Computed values

[r2SCAN+U] MnNb(PO4)2 (space group P2_1/m, no. 11): effective mass of holes in the a direction = 4.5 m_0, hole effective mass perpendicular to the ab plane = 14 m_0, hole effective mass along b = 21 m_0
[HSE] RbLuSiS4 (space group Pnma, no. 62): theoretical smallest valence-to-conduction band separation at the same k-point = 3.78 eV, theoretical energy gap including spin-orbit interaction = 3.66 eV